First-principles data

At the optB86b-vdW on r2SCAN geometries level, Cr diffusion by exchange with a vacancy in Nb4N3 (I4/mmm) (substituting for Nb, as a complex with a vacant Nb site) (remark: not checked against measurements; activation energies built on it missed their lab check) shows an activation energy for migration within the (001) plane of 3.09 eV, an upper bound on the migration barrier for three-dimensional diffusion of 3.95 eV and a highest saddle-point energy for solute jumps, relative to the most stable solute–vacancy pair of 1.90 eV.
At the PBEsol level, diffusion of the pair of substitutional S and a vacancy on Ir sites in bulk CsCl-type IrAl (remark: not checked against measurements) shows an activation barrier for migration of 4.36 eV.
At the RPBE on r2SCAN geometries level, diffusion of interstitial Os in WC (tungsten monocarbide) (P-6m2) (remark: not checked against measurements) shows an activation energy for migration within the (001) plane of 0.81 eV, an upper bound on the migration barrier for three-dimensional diffusion of 3.61 eV and a formation energy of the highest transition state for Os migration, referenced to bulk Os of 12.38 eV.
According to RPBE on r2SCAN geometries, Be diffusion by exchange with a vacancy in Rh (elemental rhodium) (Fm-3m) (substituting for Rh, as a complex with a vacant Rh site) (remark: not checked against measurements) has a migration barrier in all three dimensions of 1.08 eV, a highest saddle-point energy for solute jumps, relative to the most stable solute–vacancy pair of 0.43 eV and a solute–vacancy binding energy (positive = attractive) of 0.03 eV.
According to PBEsol, diffusion of the Si self-interstitial in bulk B20 CoSi (remark: the same calculation in r2SCAN missed its lab check; the defect's lowest form includes an antisite, and might come apart) has an activation barrier for migration of 0.77 eV.
According to r2SCAN, Ta diffusion by exchange with a vacancy in Pd2Si (dipalladium silicide) (P-62m) (substituting for Pd, as a complex with a vacant Pd site) (remark: not checked against measurements; activation energies built on it missed their lab check) has a migration barrier Em (∥ [001]) of 1.65 eV, an upper bound on the migration barrier for three-dimensional diffusion of 1.84 eV and a highest saddle-point energy for solute jumps, relative to the most stable solute–vacancy pair of 1.55 eV.
At the optB86b-vdW on r2SCAN geometries level, Zn migration by the interstitial mechanism in Mo2C (Pbcn) (axes a < c < b) (remark: not checked against measurements) shows a migration barrier Em (∥ [001]) of 1.47 eV, a migration barrier in all three dimensions of 2.44 eV and a formation energy of the highest transition state for Zn migration, referenced to bulk Zn of 5.74 eV.
At the r2SCAN level, Sn migration by the vacancy mechanism in NiAl (Pm-3m) (starting from Sn on Ni's site and a vacancy of Ni, whose lowest pair has Sn moved to Al's site) (remark: not checked against measurements; an upper bound; activation energies built on it missed their lab check) shows a migration barrier in all three dimensions of 2.69 eV and a highest saddle-point energy for solute jumps, relative to the most stable solute–vacancy pair of 1.49 eV.
According to optB86b-vdW on r2SCAN geometries, Sb diffusion by exchange with a vacancy in RuSi (ruthenium monosilicide) (Pm-3m) (starting from an Sb_Ru–V_Ru pair, whose minimum-energy arrangement puts Sb on the Si sublattice) (remark: not checked against measurements; an upper bound; activation energies built on it missed their lab check) has a migration barrier in all three dimensions of 3.03 eV and a highest saddle-point energy for solute jumps, relative to the most stable solute–vacancy pair of 1.06 eV.
At the PBEsol on r2SCAN geometries level, Pt diffusion by exchange with a vacancy in Ti2AlC (P6_3/mmc) (substituting for Al, as a complex with a vacant Al site) (remark: not checked against measurements; activation energies built on it missed their lab check) shows an activation energy for migration within the (001) plane of 0.92 eV and a highest saddle-point energy for solute jumps, relative to the most stable solute–vacancy pair of 0.29 eV.
According to optB86b-vdW on r2SCAN geometries, Sc diffusion by exchange with a vacancy in IrO2 (iridium(IV) oxide) (P4_2/mnm) (substituting for Ir, as a complex with a vacant Ir site) (remark: not checked against measurements; activation energies built on it missed their lab check) has a migration barrier Em (∥ [110]) of 4.46 eV, an in-plane (001) migration barrier, upper bound of 4.59 eV, an upper bound on the migration barrier for three-dimensional diffusion of 4.76 eV and a highest saddle-point energy for solute jumps, relative to the most stable solute–vacancy pair of 2.20 eV.
At the HSE06 level, Fe migration by the interstitial mechanism in alpha-quartz GeO2 (P3121) (path: the lowest for long-range travel along one line, charge +2) (remark: not checked against measurements) shows a migration energy ΔEm of 0.03 eV.
At the RPBE level, diffusion of the pair of substitutional C and a vacancy on Si sites along the coincidence interface of tetragonal MoSi2(110) with Ta-terminated WC-type TaN(0001) (lattices matched 4:9 by surface cells, in-plane rotation 0.1°, TaN lattice strained to fit by 2.8% and 2.5%) (remark: the same calculation in r2SCAN missed its lab check; an idealized interface) shows a [-111] migration barrier of 2.37 eV, an Em in the plane, perpendicular to [-111] of 2.37 eV and a lowest-direction migration energy relative to bulk of 1.01 eV.
According to RPBE, diffusion of the pair of substitutional Cl and a vacancy on Al sites along the Σ3 (111)[1-10] symmetric tilt grain boundary in CsCl-type RhAl (remark: not checked against measurements) has a [1-10] migration barrier of 1.67 eV, a [11-2] migration barrier of 1.67 eV, a lowest-direction migration energy relative to bulk of -0.32 eV and a migration barrier in the easiest direction minus the bulk's, plus the segregation energy of -1.95 eV.
At the PBEsol on r2SCAN geometries level, diffusion of interstitial Ge in HfN (hafnium(III) nitride) (Fm-3m) (remark: not checked against measurements) shows a migration barrier in all three dimensions of 3.35 eV and a formation energy of the highest transition state for Ge migration, referenced to bulk Ge of 12.03 eV.
According to r2SCAN, Bi diffusion by exchange with a vacancy in AuAl2 (gold dialuminide) (Fm-3m) (substituting for Al, as a complex with a vacant Al site) (remark: not checked against measurements; an upper bound; activation energies built on it missed their lab check) has a migration barrier in all three dimensions of 1.15 eV and a highest saddle-point energy for solute jumps, relative to the most stable solute–vacancy pair of 0.94 eV.
According to optB86b-vdW on r2SCAN geometries, Be migration by the vacancy mechanism in Ni2Al3 (P-3m1) (on Ni's site, paired with a vacancy of Ni) (remark: not checked against measurements; the whole cell distorts, so it may depend on the cell's size; an upper bound; activation energies built on it missed their lab check) has an activation energy for migration within the (001) plane of 2.42 eV, an upper bound on the migration barrier for three-dimensional diffusion of 2.58 eV and a highest saddle-point energy for solute jumps, relative to the most stable solute–vacancy pair of 2.08 eV.
According to optB86b-vdW on r2SCAN geometries, Ta diffusion by exchange with a vacancy in W2C (tungsten hemicarbide) (P-31m) (substituting for W, as a complex with a vacant W site) (remark: not checked against measurements; activation energies built on it missed their lab check) has a migration barrier Em (∥ [001]) of 3.01 eV, an upper bound on the migration barrier for three-dimensional diffusion of 3.06 eV and a highest saddle-point energy for solute jumps, relative to the most stable solute–vacancy pair of 2.53 eV.
According to PBEsol on r2SCAN geometries, Cd diffusion by exchange with a vacancy in HfC (hafnium(IV) carbide) (Fm-3m) (substituting for Hf, as a complex with a vacant Hf site) (remark: not checked against measurements; a lower resting form isn't counted; a lower path may be missing; activation energies built on it missed their lab check) has a migration barrier in all three dimensions of 3.88 eV and a highest saddle-point energy for solute jumps, relative to the most stable solute–vacancy pair of 3.49 eV.
At the RPBE on r2SCAN geometries level, Si diffusion by exchange with a vacancy in VN (vanadium(III) nitride) (P-6m2) (substituting for N, as a complex with a vacant N site) (remark: not checked against measurements; a structure wasn't relaxed in its final electronic state; an upper bound; activation energies built on it missed their lab check) shows an activation energy for migration within the (001) plane of 3.38 eV, an upper bound on the migration barrier for three-dimensional diffusion of 4.29 eV and a highest saddle-point energy for solute jumps, relative to the most stable solute–vacancy pair of 1.61 eV.
At the RPBE level, diffusion of the interstitial C along the Σ5 (310)[001] symmetric tilt grain boundary in fluorite CoSi2 (remark: not checked against measurements) shows a [001] migration barrier of 1.47 eV and a [1-30] migration barrier of 2.00 eV.
At the r2SCAN level, W diffusion by exchange with a vacancy in RhSi (rhodium monosilicide) (Pnma) (at a Rh lattice site with a paired Rh vacancy, cell axes ordered b < a < c) (remark: not checked against measurements; an upper bound; activation energies built on it missed their lab check) shows a migration barrier Em (∥ [010]) of 2.84 eV, an in-plane (001) migration barrier, upper bound of 3.00 eV, an upper bound on the migration barrier for three-dimensional diffusion of 3.68 eV and a highest saddle-point energy for solute jumps, relative to the most stable solute–vacancy pair of 2.46 eV.
According to RPBE on r2SCAN geometries, Sn diffusion by exchange with a vacancy in Mo3Al (Pm-3n) (substituting for Mo, as a complex with a vacant Mo site) (remark: not checked against measurements; an upper bound; activation energies built on it missed their lab check) has a migration barrier Em (∥ [010]) of 3.83 eV, an upper bound on the migration barrier for three-dimensional diffusion of 4.03 eV and a highest saddle-point energy for solute jumps, relative to the most stable solute–vacancy pair of 2.38 eV.
According to RPBE on r2SCAN geometries, V migration by the interstitial mechanism in Ta5N6 (P63/mcm) (remark: not checked against measurements; a lower path may be missing; may be a little too low, as the path may rely on the cell's periodic images) has an activation energy for migration within the (001) plane of 3.54 eV, an upper bound on the migration barrier for three-dimensional diffusion of 6.22 eV and a formation energy of the highest transition state for V migration, referenced to bulk V of 4.90 eV.